Computed values

ωB97X-D3(BJ) predicts that gaseous CrOBr3⁻ (triplet, anion of: tribromooxochromium) has a zero-point energy of 0.166 eV, a lowest vibrational frequency in the harmonic approximation of 66 cm⁻¹ and a largest harmonic wavenumber of 1109 cm⁻¹. ωB97X-D3(BJ) gives gaseous AlCl2(AsH3)⁺ (singlet, cation of: (arsine)dichloroaluminium) a zero-point energy of 0.793 eV, a lowest vibrational frequency in the harmonic approximation of 14 cm⁻¹ and a largest harmonic wavenumber of 2403 cm⁻¹. ωB97X-D3(BJ) predicts that gaseous InMe(OiPr)⁻ (singlet, anion of: isopropoxo(methyl)indium) has a zero-point energy of 3.552 eV. ωB97X-D3(BJ) predicts that gaseous GeMe3I (name: iodotrimethylgermane) has a zero-point energy of 3.034 eV. ωB97X-D3(BJ) predicts that gaseous CH2FCF2⁺ (singlet, cation of: 1,1,2-trifluoroethyl radical) has a zero-point energy of 1.135 eV, a lowest vibrational frequency in the harmonic approximation of 132 cm⁻¹ and a largest harmonic wavenumber of 3051 cm⁻¹. ωB97X-D3(BJ) predicts that gaseous MoCl4(PMe3)⁻ (quartet, anion of: tetrachloro(trimethylphosphine)molybdenum) has a zero-point energy of 3.278 eV. ωB97X-D3(BJ) gives gaseous Ta(NtBu)H⁻ (doublet, anion of: (tert-butylimido)hydridotantalum) a zero-point energy of 3.530 eV. ωB97X-D3(BJ) gives gaseous TeO2F2 (name: difluorodioxotellurium) a zero-point energy of 0.277 eV, a lowest vibrational frequency in the harmonic approximation of 209 cm⁻¹ and a largest harmonic wavenumber of 960 cm⁻¹.